Simulation summary

DFT (LDA) predicts that TaV$_{2}$C$_{3}$ (P4/nmm) (remark: doubtful: it includes the strain energy of another functional's geometry) has a ΔE$_{f}$ of -0.51 eV/atom.
r2SCAN+SOC gives TiV$_{6}$Ga (Amm2) a ΔE$_{f}$ of -0.10 eV/atom.
DFT (r2SCAN) gives BaSrTa$_{2}$N$_{2}$S$_{4}$ (I4mm) a ΔE$_{f}$ of -1.49 eV/atom.
r2SCAN+D3(BJ) predicts that In$_{2}$Al$_{4}$Se$_{5}$S (Cm) has a ΔE$_{f}$ of -0.77 eV/atom.
DFT (r2SCAN) predicts that SnGe6C (R3m) has a ΔE$_{f}$ of 0.25 eV/atom.
DFT (r2SCAN) gives CaSn$_{4}$S$_{5}$ (Immm) a ΔE$_{f}$ of -0.81 eV/atom.
r2SCAN+rVV10 gives Ga$_{3}$AlP$_{2}$Sb$_{2}$ (Pmm2) a ΔE$_{f}$ of -0.31 eV/atom.
DFT (PBEsol) gives AgLiCdO$_{2}$ (C2/m) a ΔE$_{f}$ of -0.88 eV/atom.
MS-PBEl gives Ra2SeF2 (I4/mmm) a ΔE$_{f}$ of -2.99 eV/atom.
PET-OMat-S (machine-learned potential) predicts that Mg$_{3}$AuCu$_{2}$ (P$\bar{3}$m1) has a ΔE$_{f}$ of -0.27 eV/atom.
r2SCAN+SOC gives In$_{4}$N$_{3}$Sb (Pmm2) a ΔE$_{f}$ of 0.10 eV/atom.
DFT (r2SCAN) gives ScPtNiGa (P$\bar{6}$m2) a ΔE$_{f}$ of -0.85 eV/atom.
WC gives Hg$_{3}$ZnSe$_{3}$Te (Pm) (remark: doubtful: it includes the strain energy of another functional's geometry) a ΔE$_{f}$ of -0.28 eV/atom.
DFT (r2SCAN) predicts that Li3AgCl4 (I-42m) has a ΔE$_{f}$ of -1.70 eV/atom.
TPSS predicts that In$_{3}$GaP$_{2}$Sb$_{2}$ (R3m) (remark: doubtful: it includes the strain energy of another functional's geometry) has a ΔE$_{f}$ of -0.12 eV/atom.
DFT (r2SCAN) predicts that Pd$_{6}$Te$_{3}$Se (R3) has a ΔE$_{f}$ of -0.38 eV/atom.